r2SCAN+rVV10 run on SbNOF6 (P1, No. 1), (01-1) surface finished: specific surface energy = 0.19 J/m2
r²SCAN run on LiLa2Mg3 (R-3m), (11-23) surface finished: work function = 3.15 eV
the Boltzmann equation for a metal (r2SCAN, scaled by Ziman's formula, with PBEsol's spin-orbit correction) run on ordered Hf0.5Zr0.5Os (Fm-3m, No. 225), spin-orbit: if heavy finished: ρph(77 K) from Ziman's resistivity formula = 0.71 μΩ-cm
r2SCAN with independent particles and HSE06's gap, where absorption reaches 1 per μm run on gallium selenide (Ga2Se3) (Cmc2_1, No. 36) (remark: by direct transitions alone, 0.27 eV above the indirect gap) finished: photon energy at which the absorption coefficient reaches 1 μm⁻¹ = 1.40 eV
r²SCAN run on downeyite (SeO2) finished: r2SCAN electronic dielectric constant = 3.92
r2SCAN+rVV10 run on cesium gallium antimonide (Cs3Ga2Sb3) (P-62m, No. 189) finished: enthalpy of formation = -0.50 eV atom⁻¹
the Boltzmann equation for a metal (on r2SCAN's electron-phonon coupling, with PBEsol's spin-orbit correction) run on LuScSbAs (R3m, No. 160), spin-orbit: if heavy finished: phonon-limited electrical resistivity at 300 K (r2SCAN, including any spin-orbit correction) = 21.83 μΩ-cm, lowest principal value of ρe-ph at 300 K from r2SCAN with any correction for spin-orbit interaction = 21.26 μΩ-cm, resistivity along the most resistive direction divided by that along the least resistive (r²SCAN, any spin-orbit correction included) = 1.09, electron mean free path λ at 300 K (r2SCAN, with any SOC correction) = 23.2 nm, τ_Drude(300 K) = 33.8 fs, 300 K resistivity of 8-nm-wide square nanowires from r2SCAN, corrected for spin-orbit interaction where applicable = 80.6 μΩ-cm
PBEsol, with HSE06's band energies run on MgBeSn2P4 (I-4) finished: product of the electron mobility and the 3/2 power of the relative DOS effective mass = 180 cm²/(V s), electron mobility along the c axis of a tetragonal, trigonal or hexagonal crystal = 340 cm²/(V s)